First-principles data

Crystal; Symmetry; Method; Incompressibility [GPa]
Al2AgLiSe4; I-4; r2SCAN+rVV10; 51
PbTeI6; P-31c; r2SCAN meta-GGA; 8
YZr3N4; R-3m; r2SCAN meta-GGA; 238
La4TlKO4Te3; P4/mmm; r2SCAN meta-GGA; 42